First-principles data

We ran PBE0-D3(BJ) on the gas-phase reaction ZrF3Cl → ZrF2Cl + F and found that its Zr-F distance to the leaving ligand in the reactant is 1.884 Å, its total Wiberg-Mayer bond order to the leaving ligand is 0.86, its relaxed force constant of the bond that breaks is 416 N/m, its Bader charge on the leaving ligand in the reactant is -0.69 e and its electronic dissociation energy to unrelaxed fragments is 658 kJ/mol.